formula	symmetry	system	method	remark	result
NiZrO₃	No. 148	-	DFT (PBEsol)	doubtful	hole mass (harmonic mean over directions) 5.757 m_e
Mg3Zn4Te7	Cm	-	r2SCAN meta-GGA	-	hole mass (harmonic mean over directions) 0.323 m_e; shear modulus (Hill average) 18.82 GPa; Young's modulus (Hill average) 49.39 GPa; Poisson's ratio (Hill average) 0.312; longitudinal speed of sound in a polycrystal 3.815 km/s
CdBeZn₂S₄	No. 121	-	HLE16	-	hole mass (harmonic mean over directions) 0.795 m_e; median energy of the optical transitions 7.580 eV
Mg₂Al₂Se₅	No. 164	under an applied pressure of 1 GPa	PBEsol+D3(BJ)	-	hole mass (harmonic mean over directions) 0.591 m_e
Mg₃Ga₂O₆	No. 160	using the Mg₃In₂O₆ cell parameters	r2SCAN meta-GGA	doubtful	hole mass (harmonic mean over directions) 3.330 m_e
In₂Al₅P₄As₃	No. 160	-	DFT (PBEsol)	-	hole mass (harmonic mean over directions) 0.242 m_e
TiSOCl6	P-1	at 3 GPa	rev-vdW-DF2	-	hole mass (harmonic mean over directions) 2.372 m_e
ScGaO₃	No. 194	-	DFT (PBEsol)	-	hole mass (harmonic mean over directions) 0.617 m_e